| Crystal | System | Method | Remark | Result |
|---|---|---|---|---|
| bare (010) surface of NiSi (space group Pnma, b < a and b < c) | surface Ni atom (bonded to 4 Si, and to Cl of the adsorbate; 0.1 Å above the adsorbate-free surface's top heavy atom; one of 2 alike) beside reacted MoCl5 (split into Cl4Mo (on Ni and Si) and Cl (on Si)), coverage 0.89 per nm² | r2SCAN ΔSCF on r2SCAN+rVV10 geometries | its lab check passed, but had no case like this; the thin slab distorts; the surface is metastable, as it has a lower form; its calibration, in a metal, may not carry over; other products may be lower | core-level Ni 2p3/2 binding energy (from the Fermi level, calibrated to one measured line) 852.80 eV |
| pristine NiAl (110) facet | surface Ni atom (bonded to 6 Al and 3 Ni, and to W of the adsorbate; 0.3 Å below the adsorbate-free surface's top heavy atom) beside intact adsorbed WF6, coverage 1.08 per nm² | PBEsol ΔSCF on r2SCAN+rVV10 geometries | its lab check passed, but had no case like this; partly dissociated, with a bond stretched by over 18%; may be in another magnetic state; at best metastable, as a reacted form is lower | core-level Ni 2p3/2 binding energy (from the Fermi level, calibrated to one measured line) 853.14 eV; core-level Ni 2p3/2 binding-energy shift (relative to the substrate's own line) 0.26 eV |